Computed values

| Crystal | Space group | Functional | Remark | Result |
|---|---|---|---|---|
| RbCu2TaSe4 | #40 | r2SCAN+rVV10 and r2SCAN | signs depend on the cell's orientation | piezoelectric charge constant (d15) 14.8 pC/N; piezoelectric charge constant (d24) 1.3 pC/N; piezoelectric charge constant (d31) 0.7 pC/N; piezoelectric charge constant (d32) -0.7 pC/N; piezoelectric charge constant (d33) 1.1 pC/N |
| HIO3 | #19 | r2SCAN+rVV10 and r2SCAN | signs depend on the cell's orientation | piezoelectric charge constant (d14) -25.4 pC/N; piezoelectric charge constant (d25) -19.9 pC/N; piezoelectric charge constant (d36) -33.6 pC/N |